First-principles data

Within phonons alone in r2SCAN, at 300 K, tetragonal Sc5PS4 [I4/m] (spin-orbit: if heavy) is found to have a phonon-limited resistivity at 300 K in r2SCAN, with any correction for spin-orbit coupling of 23.81 μΩ cm and a mean free path of electrons at 300 K in r2SCAN, with any correction for spin-orbit coupling of 4.7 nm.